First-principles data

DD-RSH-CAM run on clausthalite (lead selenide), Hᵢ center (remark: a charge may not be stable; spin-orbit coupling matters here, and is left out; this method missed its lab check) finished: transition level (+/-) above Ev = 0.53 eV, transition level (+/-) below Ec = 0.01 eV
G0W0@r2SCAN + r2SCAN relaxation energies run on wurtzite beryllium oxide, Sc_{Be} center (remark: less sure for a partly filled d or f shell; an unsure finite-size correction; a charge may not be stable; the host's gap may be too narrow; not converged with the cell's size; not checked against measurements) finished: triple acceptor level (2-/3-) above Ev = 9.96 eV